DFT results

Compound	System	Method	Remark	Ionization potential (IP) [eV]
thallium monoiodide	freestanding sheet	SCAN	-	5.5
Al₂PBr	freestanding sheet	DFT (PBE)	-	4.9
Hf2Pt2Se3S5	sheet, +0.75% biaxial strain in its plane	DFT (PBE)	-	5.7
germanium(II) selenide	freestanding sheet, biaxially strained in plane by -1%	DFT (PBEsol)	-	4.1
ordered WS₁.₅Se₀.₅	freestanding sheet	DFT-LDA	doubtful	5.6
SnSSe	freestanding sheet	HSE03	doubtful	6.2
ordered WTe₁.₅S₀.₅	freestanding sheet	hybrid DFT (HSE06)	doubtful	5.4
SnGeSe2	sheet, +4.5% biaxial strain in its plane	hybrid DFT (HSE06)	-	5.6
InGaS3	sheet	DFT (PBE)	doubtful	6.9
Ge2Sb2S5	sheet	DFT (r2SCAN)	-	5.5
In5GaS6	sheet, on the lattice of In5GaSe6	DFT (r2SCAN)	doubtful	6.4
In2SeS	sheet	DFT (PBEsol)	doubtful	6.3